Computed values

compound & symmetry & method & result \\
\hline
Ba4Ag5Au2 & P2/m & r2SCAN & field gradient Vzz (Au) 26.1 ×10²¹ V/m²; field gradient's asymmetry (Au) 0.20; quadrupole coupling size (Au) 345 MHz; highest NQR line (Au) 174 MHz \\
Fr4RbHg3F12 & Im-3m & r2SCAN & field gradient Vzz (Hg) -15.5 ×10²¹ V/m²; field gradient's asymmetry (Hg) 0.00; quadrupole coupling size (Hg) 145 MHz \\
rhombohedral C₂₁H₃₀AuF₆Sb & R3 & r²SCAN+rVV10 & field gradient Vzz (Au) 50.8 ×10²¹ V/m²; field gradient's asymmetry (Au) 0.00; quadrupole coupling size (Au) 672 MHz; highest NQR line (Au) 336 MHz \\
Rh3Pt & C2/m & r2SCAN & field gradient Vzz (Pt) -1.71 ×10²¹ V/m²; field gradient's asymmetry (Pt) 0.25 \\
AgAuF5 & C2/c & r²SCAN+rVV10 & field gradient Vzz (Au) -17.1 ×10²¹ V/m²; field gradient's asymmetry (Au) 0.21; quadrupole coupling size (Au) 226 MHz; highest NQR line (Au) 114 MHz \\
monoclinic AgCsF₆Ir & C2 & r2SCAN & field gradient Vzz (Ir) -42.8 ×10²¹ V/m²; field gradient's asymmetry (Ir) 0.03; quadrupole coupling size (Ir) 844 MHz; highest NQR line (Ir) 422 MHz \\
tetragonal AuCuPd₂ & P4/mmm & r2SCAN & field gradient Vzz (Au) -6.97 ×10²¹ V/m²; field gradient's asymmetry (Au) 0.00; quadrupole coupling size (Au) 92.2 MHz; highest NQR line (Au) 46.1 MHz \\
orthorhombic AuBa₄Cu₃ & Pmm2 & r2SCAN & field gradient Vzz (Au) 19.9 ×10²¹ V/m²; field gradient's asymmetry (Au) 0.16; quadrupole coupling size (Au) 263 MHz; highest NQR line (Au) 132 MHz \\
FeRh2Ir & Cm & r2SCAN & field gradient Vzz (Ir) -1.69 ×10²¹ V/m²; field gradient's asymmetry (Ir) 0.82; quadrupole coupling size (Ir) 33.3 MHz; highest NQR line (Ir) 18.4 MHz \\
tetragonal CuF₆HgK₂ & I4/m & r²SCAN+U & field gradient Vzz (Hg) -21.4 ×10²¹ V/m²; field gradient's asymmetry (Hg) 0.00; quadrupole coupling size (Hg) 200 MHz; highest NQR line (Hg) 100 MHz \\
hexagonal Pt₃Yb₅ & P6₃/mcm & r2SCAN & field gradient Vzz (Pt) -13.2 ×10²¹ V/m²; field gradient's asymmetry (Pt) 0.21 \\
monoclinic Au₂Cs₂Tl & C2/c & r2SCAN & field gradient Vzz (Au) 18.9 ×10²¹ V/m²; field gradient's asymmetry (Au) 0.42 \\